First-principles data

When rhombohedral ordered YSe$_{0.5}$S$_{0.5}$ [R3m, #160] is calculated with r2SCAN, the shear modulus of elasticity is 48 GPa and the Young's modulus is 122 GPa. We ran r2SCAN on the (631) surface of tetragonal Fe$_{8}$Co [I4/mmm, #139] and found that its surface energy per unit area is 2.67 J/m2.